First-principles data

Within PBEsol, a (10-10) slab of Y3MnAl3Si2 (P-62m) (film 5.9 angstroms in thickness) (remark: not the ground state) is found to have a workfunction of 3.29 eV.
A (001) slab of CsTlF2 (C2/m) (film 16.2 angstroms in thickness) was studied in LDA (remark: doubtful: it includes the strain energy of another functional's geometry), where its surface energy γ equals 0.24 J m⁻².
The (101) surface of BaCaPb (P4/nmm) (8.9 Å film) was studied in r²SCAN+rVV10, where its surface energy γ equals 0.91 J m⁻².
A 2D form of Sn2PtS6 (C2/m) (thickness of 2 layers) was studied in SevenNet-l3i5+D3(BJ) (machine-learned potential), where its cleavage energy E_cl equals 0.39 J m⁻².
Within HISS, a (010) slab of Ag4SiSe4 (Cm) (film 4.4 angstroms in thickness) (remark: doubtful: it includes the strain energy of another functional's geometry) is found to have a surface energy γ of 0.39 J m⁻².
open-framework Si (Si24) (Cmcm) was studied in GFN1-xTB (tight binding), where its G_VRH equals 33.37 GPa, its E_Hill equals 86.66 GPa, its Poisson's ratio from the Hill-averaged bulk and shear moduli equals 0.299, its H_V (empirical estimate) equals 5.038 GPa, its polycrystalline longitudinal elastic wave velocity v_l equals 7.689 km s⁻¹ and its transverse wave speed c_T in a polycrystalline solid equals 4.120 km s⁻¹. Experimentally, Si (Fd-3m) has a shear modulus of 66.6 GPa (isotropic aggregate from single-crystal elastic constants), a Young's modulus of 165 GPa, a Poisson's ratio of 0.28 (298 K), a longitudinal speed of sound of 8429 m/s and a transverse speed of sound of 5.4 km/s. Experimentally, Si (cubic, Fd-3m) has a Knoop hardness of 1150 kgf/mm² (298 K).
Within HSE06, ZnS (Cm) is found to have a calculated largest gap near E_F of 3.335 eV and a calculated gap between the highest occupied and lowest unoccupied levels of 3.335 eV. In the lab, ZnS (phase not stated) shows a band gap of 3.68 eV (bulk, approximate value).
The (010) surface of Cd5SSeTe3 (Cm) (6.7 Å film) was studied in TM, where its calculated bandgap equals 1.69 eV.
A neutral Sr_i center in Sr2GeO4 (I4/mmm) (35-atom supercell, referenced to the pure elements) was studied in HSE06 (remark: doubtful), where its defect formation enthalpy ΔH_f equals 6.09 eV.
Within r²SCAN, a Hf_Zr center (14-fold site) in Zr3Sb4 (I4/mmm) (1 out of 15) is found to have a substitution energy of 0.56 eV.
Within PBEsol, RuRh2 (I4/mmm) is found to have a near-Fermi-level density of states (DOS, window half-width ≈ 0.4 eV) of 1.027 states/eV per atom.
A (010)-oriented film of BaRh2In5 (approximately 8 Å thick, indexed in the ordered unit cell, with Ga on the outermost In sites) was studied in MS-PBEl, where its workfunction equals 3.77 eV.
Sn5Pb3S2Se2Te4 (I4mm) was studied in PET-OMat-S (machine-learned potential), where its V/N equals 30.9 Å^3/atom.
Within SOGGA, a (100) slab of Ti2Ni2Ga (P4/mbm) (film 10.0 angstroms in thickness) (remark: doubtful: it includes the strain energy of another functional's geometry) is found to have a surface energy γ of 2.53 J m⁻².
BaSrW2O8 (I-4m2) was studied in HISS+SOC, where its calculated lowest direct bandgap equals 7.007 eV.
Within LDA, a (010) slab of Al2O3 (C2/c) (film 11.5 angstroms in thickness) is found to have a calculated lowest direct bandgap of 3.628 eV. As measured, bulk Al2O3 (α, R-3c) has a band gap of 8.7 eV (single crystal).
Within HSE06, a Pb_Ga center in Ti4Ru5Ga (P4/mmm) (1 out of 4) (remark: doubtful) is found to have a substitution energy of 2.14 eV.
Mg4Ag3Sn (R-3m) was studied in r²SCAN, where its near-Fermi-level density of states (DOS, window half-width ≈ 0.2 eV) equals 0.271 states/eV per atom.
Within r²SCAN, a neutral Mo vacancy (site 2 of 3) in Mo5Ag (C2/m) (36-atom cell) is found to have a maximum displacement of a host atom from its unrelaxed position of 0.167 angstrom.
Within HISS, a neutral Rh vacancy in V6RhCo (Pm-3) (32-atom cell) is found to have a near-Fermi-level density of states (DOS, window half-width ≈ 0.4 eV) of 0.622 states/eV per atom.
Within LDA, a Pd_Au center in Au2Cu13 (P-1) (1 out of 4) (remark: doubtful: it includes the strain energy of another functional's geometry) is found to have a substitution energy of -0.33 eV.
ScInLa2Se6 (Pm) was studied in PBEsol, where its electron effective mass m* equals 0.31 m0.
A Ge_Si center in Cr5BSi3 (P6_3/mcm) (1 out of 12) was studied in MACE-MPA-0 (machine-learned potential), where its substitution energy equals 0.91 eV.
Within PBEsol, SrScAs (I4/mmm) is found to have a ΔH_f of -0.94 eV/atom.
Within HSE06, a (100) slab of Tl2ZnF4 (I4/mmm) (film 4.1 angstroms in thickness) is found to have an electron affinity of 1.87 eV.
A (010) slab of YbBr2 (Pnnm) (film 16.9 angstroms in thickness) was studied in HSE06 (remark: doubtful: two programs disagree under PBEsol; 4f levels left out), where its calculated bandgap equals 5.61 eV.
Within PET-OMat-S (machine-learned potential), Pb4SnS4Se (Imm2) is found to have a lowest optical phonon frequency at Γ (imaginary shown as negative) of -93.28 cm-1.
Within PBEsol, a (10-10) slab of TaMo7 (R-3m) (film 5.1 angstroms in thickness) is found to have a workfunction of 4.16 eV.
A neutral Vac_Y center in a sheet of YInI6 (cell size N_atoms = 32) was studied in r²SCAN+D3(BJ), where its total spin moment per cell equals 3 Bohr magnetons and its largest atomic spin magnetic moment equals 0.379 Bohr magnetons.
A (11-20) slab of ZnMoN2 (P6_3mc) (film 4.3 angstroms in thickness) was studied in HSE06, where its calculated lowest direct bandgap equals 0.939 eV.
A Pd_Cu center (next to 8 Cu and 4 Pt) in Pt2AuCu5 (I4/mmm) (1 out of 20) was studied in r²SCAN, where its a equals 5.509 angstrom, its c-axis length equals 7.051 angstrom, its average distance from the impurity site to the 12 nearest atoms equals 2.708 angstrom and its relative change in volume per atom equals 0.597 %.
Within HSE06, a neutral Ga_Zn center in TiZnGa (P-6m2) (36-atom supercell, referenced to the pure elements) (remark: doubtful: it includes the strain energy of another functional's geometry) is found to have a defect formation enthalpy ΔH_f of -0.17 eV.